Calculations on Mg on Si's site in 3C-SiC [F-43m] (net spin 3 μB at charge +1 and 2 μB at charge 0) with HISS (remark: the carrier changes its orbital on the way; from an extrapolated curve; such barriers missed their lab check, and real ones can be far lower) yield an E_b,n (classical, CC diagram, q = +1 before capture) of 1.30 eV.